Calculated properties

amorphous In-Ga oxide (In:Ga = 1:5), Ga atom (bonded to 5 O; 3.11 Å from the defect) at an O vacancy (charge +2; the missing O was bonded to 1 In and 2 Ga; nearest metals Ga at 2.4 Å, Ga at 2.6 Å, In at 2.6 Å, In at 3.0 Å and Ga at 3.1 Å); r2SCAN meta-GGA (remark: not checked against measurements; a learned potential made the glass; includes a lasting rearrangement of the glass; without the cell's charged background, about 0.2 eV higher per unit of positive charge; with the core hole its sign may differ); initial-state Ga 1s core-level shift (CLS) from the mean Ga binding energy in the defect-free film: 0.18 eV; initial-state ΔBE(Ga 1s) vs. the same atom without the defect: 0.27 eV
non-crystalline In–Ga–Zn oxide with [In]:[Ga]:[Zn] = 1:4:1, Ga atom (neighbours O at 1.90, 1.90, 1.90 and 2.14 Å; H at 1.68 Å; nearest metal Zn at 2.85 Å; 1.68 Å from the defect) at interstitial H (charge -1; as H on metal; nearest metals Ga at 1.7 Å, Zn at 1.9 Å, Zn at 2.6 Å, Ga at 3.1 Å and Ga at 3.3 Å); r2SCAN meta-GGA (remark: not checked against measurements; a learned potential made the glass; usually not the lowest form at this charge; without the cell's charged background, about 0.2 eV higher per unit of positive charge; with the core hole its sign may differ); initial-state Ga 1s core-level shift (CLS) from the mean Ga binding energy in the defect-free film: 0.17 eV; initial-state ΔBE(Ga 1s) vs. the same atom without the defect: -0.18 eV